Computed values

GaPdNb6 (space group Pm-3, No. 200) / DFT (r2SCAN) / ρ: 8.82 g/cm^3 / decomposition energy (negative if stable): 43 meV per atom / cohesive energy Ec: 5.89 eV per atom / density of states at the Fermi level: 1.20 per eV per atom